Simulation summary

r²SCAN predicts that Ti2Pd2Cu3 (C2/m) has an elastic constant (C44) of 99.9 GPa, an elastic constant (C55) of 56.9 GPa, an elastic constant (C66) of 97.6 GPa, an elastic constant (C15) of -7.4 GPa, an elastic constant (C25) of 5.3 GPa and an elastic constant (C35) of -4.2 GPa.
r2SCAN+rVV10 predicts that triclinic GdKCl4 (P-1) has an electron density of states mass of 40 m_e, an effective density of conduction states at 300 K of 6.3e+21 per cm³, a distance to the next conduction band of its spin of 0.02 eV, a hole mass of 4.3 m_e, a hole density of states mass of 5.6 m_e and an effective density of valence states at 300 K of 3.3e+20 per cm³.
r²SCAN gives orthorhombic TaRhSr4O8 (Cmmm) a field gradient Vzz (Rh) of -3.45 ×10²¹ V/m², a field gradient's asymmetry (Rh) of 0.07, a field gradient Vzz (Ta) of 7.01 ×10²¹ V/m², a field gradient's asymmetry (Ta) of 0.13, a quadrupole coupling size (Ta) of 537 MHz and a highest NQR line (Ta) of 115 MHz.
r²SCAN predicts that tetragonal AuAg3Sc4 (P4/mmm) has an elastic constant (C11) of 126 GPa, an elastic constant (C12) of 79.6 GPa, an elastic constant (C13) of 79.9 GPa, an elastic constant (C33) of 123 GPa, an elastic constant (C44) of 49.7 GPa and an elastic constant (C66) of 49.4 GPa.
r²SCAN gives Zr2WO4(PO4)2 (Pbcn) an electrons per atom (filled shells, O 2p) of 4.9 and a band centre from the valence band top (filled shells, O 2p) of -2.50 eV.
r2SCAN+rVV10 predicts that trigonal Ga2Ca2O2Se3 (P-3m1) has an electron density of states mass of 0.25 m_e, an effective density of conduction states at 300 K of 3.1e+18 per cm³, a distance to the next conduction band of 0.45 eV, a hole mass of 1.2 m_e, a hole density of states mass of 2.8 m_e and an effective density of valence states at 300 K of 1.2e+20 per cm³.
r²SCAN predicts that tetragonal Ga2Ni4Sr (I4/mcm) has an absorption of a small sphere in water (400 to 700 nm) of 23 μm²/μm³ and an absorption of a small sphere in water (700 to 1350 nm) of 5.8 μm²/μm³.
r2SCAN+rVV10 predicts that triclinic Tl2CN2 (P-1) has a nearest neighbours (C–N) of 1.23 Å and a nearest neighbours (Tl–N) of 2.51 Å.
r2SCAN+rVV10 predicts that monoclinic CaKPS4 (P21/m) has a mean Bader basin volume (K) of 21.2 Å³, a mean Bader basin volume (Ca) of 13.6 Å³, a mean Bader basin volume (P) of 9.7 Å³ and a mean Bader basin volume (S) of 31.4 Å³.
r2SCAN+rVV10 shifted to the HSE06 gap gives rhombohedral ZrNa2I6 (R-3) a refractive index at 589 nm (across c) of 2.35 and a refractive index at 589 nm (along c) of 2.41.
r2SCAN+rVV10 predicts that rhombohedral AuY8Sb3Te4 (R-3m) has a states at the Fermi level per eV per atom of its element (Y 4d) of 0.64, a states at the Fermi level per eV per atom of its element (Au 5d) of 0.038, a states at the Fermi level per eV per atom of its element (Sb 5s) of 0.003, a states at the Fermi level per eV per atom of its element (Sb 5p) of 0.078, a states at the Fermi level per eV per atom of its element (Te 5s) of 0.004 and a states at the Fermi level per eV per atom of its element (Te 5p) of 0.064.
r²SCAN gives monoclinic Pt3Rh4Ni2 (C2/m) a site moments (Ni) of 1.07 μB.
r2SCAN shifted to the HSE06 gap predicts that orthorhombic Li2Se2O7 (Pnma) has a refractive index at long wavelengths of 1.67, an electronic permittivity of 2.80, a refractive index at 589 nm of 1.69, a birefringence at long wavelengths of 0.012, a birefringence at 589 nm of 0.011 and a Abbe number of 46.
r²SCAN gives hexagonal Au2Cu6Rh (P6/mmm) an electrons per atom (filled shells, Rh 4d) of 8.5, a band centre from the Fermi level (filled shells, Rh 4d) of -2.26 eV, an electrons per atom (filled shells, Cu 3d) of 9.8, a band centre from the Fermi level (filled shells, Cu 3d) of -2.63 eV, an electrons per atom (filled shells, Au 5d) of 9.7 and a band centre from the Fermi level (filled shells, Au 5d) of -4.94 eV.
r2SCAN+rVV10 shifted to the HSE06 gap predicts that cubic AgCaSrSb (F-43m) has a refractive index at long wavelengths of 7.16, an electronic permittivity of 51.2, a refractive index at 589 nm of 2.68, an onset of direct absorption at 1 per μm of 0.26 eV, a calculated onset above band gap of 0.07 eV and an onset of direct absorption at 10 per μm of 0.47 eV.
r2SCAN+U+rVV10 shifted to the HSE06 gap gives triclinic NH4FeBr3 (P1) a refractive index at 589 nm (nearly perpendicular to the ab plane) of 1.88, a refractive index at 589 nm (at 42° from b) of 1.89 and a refractive index at 589 nm (at 35° from a) of 1.93.